First-principles data

Pb2GeSi (R3m)
functional: BEEF-vdW
density of electronic states g(E) within roughly 0.2 eV on either side of the Fermi level: 0.226 states/eV per atom

Mg₃NbIr₄ (#65)
functional: DFT-HSE06
density of electronic states g(E) within roughly 0.4 eV on either side of the Fermi level: 0.232 states/eV per atom